{"compound": "tetragonal CaMgHf₂P₄", "space_group": "P4/mmm, No. 123", "system": "+6.75% shear, axes [110] and [001]", "method": "PBE", "calculated band gap [eV]": 0.00}
{"compound": "HfTi7Si8", "space_group": "Cm", "system": "-1.6% uniaxial strain along [010]", "method": "r2SCAN", "calculated band gap [eV]": 0.00}
{"compound": "W2Mo2BP", "space_group": "P21", "system": "+1.5% uniaxial strain along [100]", "method": "PBEsol", "volume [Å³/atom]": 13.9}
{"compound": "wurtzite BP", "method": "revPBE+D3(BJ)", "elastic constant C33 [GPa]": 491.9, "elastic constant C44 [GPa]": 138.8}